DFT results

1. bare Ir(111), surface Ir atom (bonded to 9 Ir, and to Mo of the adsorbate; level with the adsorbate-free surface's top heavy atom; one of 2 alike) beside reacted Mo(CO)6 (split into C4MoO4 (on Ir) and 2 × CO (on Ir)), coverage 0.98 per nm²: r²SCAN ΔSCF on r²SCAN+rVV10 geometries (remark: its lab check passed, but had no case like this; other products may be lower) core-level Ir 4f7/2 binding energy (from the Fermi level, calibrated to one measured line) 60.38 eV, core-level Ir 4f7/2 binding-energy shift (relative to the substrate's own line) -0.43 eV, initial-state part of the Ir 4f7/2 shift (relative to the substrate's own line) -0.45 eV, final-state (screening) part of the Ir 4f7/2 shift (relative to the substrate's own line) 0.02 eV